First-principles data

In$_2$WMoO$_8$ (space group P-1) by DFT-PBEsol (remark: doubtful) => volume 12.1 Å³ per atom
V$_2$SnPtSe$_8$ (space group C2/m) by rVV10 => volume 23.0 Å³ per atom